BaBe(CN2)2 (space group Pnma, orthorhombic)
functional: PBE0
DFT-PBE0 energy gap E_g: 5.70 eV

La2MgO4 (space group P42/ncm)
functional: PBE0
DFT-PBE0 energy gap E_g: 5.37 eV

Zn2SiO4 (space group Fddd)
functional: PBE0
DFT-PBE0 energy gap E_g: 5.11 eV
experiment: Zn2SiO4 (willemite, R-3): band gap = 5.4 eV

ordered Hf0.875Ti0.125O2 (space group P-4m2, tetragonal)
functional: PBE0
DFT-PBE0 energy gap E_g: 6.04 eV